Crystal & System & Functional & Remark & Singlet–triplet splitting ΔE_ST (triplet minus singlet, no ZPE) [eV] \\
\hline
gaseous Rh(cod)⁻ & singlet, anion of: (1,5-cyclooctadiene)rhodium & r2SCAN-D4//ωB97X-D3(BJ) & a ground state's spin is unsure & -0.17 \\